DFT results

* TiNb₂CN₂ in P3̄m1, No. 164: PET-OMAD-S (machine-learned potential) bulk modulus B0 277 GPa
* ordered AlAs₀.₆Sb₀.₄ in R3m, No. 160: PET-MAD-S 1.6+D3(BJ) (machine-learned potential) bulk modulus B0 62 GPa
* MgYZn₄ in Immm, No. 71: MACE-MPA-0 (machine-learned potential) bulk modulus B0 58 GPa
* ScAl₂N₃ in I4̄m2, No. 119: PET-OMat-S (machine-learned potential) bulk modulus B0 168 GPa
* HfSiC₂ in P6₃mc, No. 186: GGA-PBEsol bulk modulus B0 174 GPa
* Ga₄N₃P in Cm, No. 8: r²SCAN bulk modulus B0 148 GPa
* MgYGaGe₂ in P3m1, No. 156: HSE bulk modulus B0 68 GPa
* Ni₃Ag₂Bi in P6̄m2, No. 187: SevenNet-0 (machine-learned potential) bulk modulus B0 96 GPa
* ScGaWO₆ in P3̄1c, No. 163: GGA-PBEsol bulk modulus B0 190 GPa
* IrRh₂Zn in I4̄m2, No. 119: SevenNet-0 (machine-learned potential) bulk modulus B0 230 GPa
* CaSnTi₂O₆ in Amm2, No. 38: DFT-LDA bulk modulus B0 100 GPa
* PbGe₇ in P4̄m2, No. 115: DFT-LDA bulk modulus B0 64 GPa
* ScIn2Al in I-4m2: GGA-PBEsol bulk modulus B0 74 GPa
* MgBe2Te3 in Cc: PET-OMAD-S (machine-learned potential) bulk modulus B0 48 GPa
* Al₅Sb₃Te₃ in Pmm2, No. 25: GGA-PBEsol bulk modulus B0 37 GPa
* Au₂O₃ (auric oxide) in Fdd2, No. 43: GGA-PBEsol bulk modulus B0 99 GPa
* Mo₃RhPt₂ in P4/mmm, No. 123: PET-OMat-S (machine-learned potential) bulk modulus B0 262 GPa
* BaIrAsO₆ in P312, No. 149: GGA-PBEsol bulk modulus B0 106 GPa
* BaMgSO in Cmcm, No. 63: CHGNet 0.3.0 (machine-learned potential) bulk modulus B0 50 GPa
* PbGe₁₃ in I4̄m2, No. 119: GGA-PBEsol bulk modulus B0 61 GPa
* H₂HgF₄ in C2/m, No. 12: optB88-vdW bulk modulus B0 37 GPa
* BaSr₃Bi₂O in Immm, No. 71: HSE12+SOC bulk modulus B0 39 GPa
* Ti₃ReCo₂ in P4/mmm, No. 123: GGA-PBEsol bulk modulus B0 208 GPa
* chalcopyrite magnesium silicon arsenide: GGA-PBEsol bulk modulus B0 63 GPa